First-principles data

Task: estimate the r²SCAN result for FeSiB in C2/m.
Answer: volume 10 A^3/atom

Q: What does r²SCAN give for Zn2NiBa in Cmcm, no. 63?
A: The magnetization M is 0.0 μB per atom.